DFT results

[HSE06] Ga2Al2N3Sb (Cmm2): density of states N(E) averaged over approximately E_F ± 0.2 eV = 0.124 states/eV per atom
[LDA] CaZn2P (Cm): density of states N(E) averaged over approximately E_F ± 0.2 eV = 0.279 states/eV per atom, average band velocity magnitude at E_F = 6.025 10⁵ m/s, unscreened plasma energy averaged over polarisation directions = 3.955 eV, mean ρ_0 × λ over crystal directions = 21.46 10⁻¹⁶ Ω m²